| Formula | Symmetry | Case | Functional | DOS within ~0.4 eV of EF [states/eV per atom] |
|---|---|---|---|---|
| CaRhAl5 | P4/mmm | La substituting for Ca, 1 in 4 | PBEsol | 0.324 |
| monoclinic Ta3NbV | C2/m | - | AM05 | 1.416 |
| tetragonal AgCu2Zn3 | P4/mmm | neutral Cu vacancy, simulation box of 24 atoms | HISS | 0.207 |
| CsCl-type CoAl | - | Au replacing Al, 1 of 16 replaced | r²SCAN | 0.409 |
| monoclinic Ag3Zn3Al2 | C2/m | - | PBEsol | 0.251 |
| monoclinic HfTaNbTe6 | Cm | - | SOGGA | 0.553 |
| ZrPd2Sb | P63/mmc | Ge substituting for Sb, 1 in 8 | LDA | 0.555 |
| Sc4GeCBi | P21/m | - | r²SCAN | 0.590 |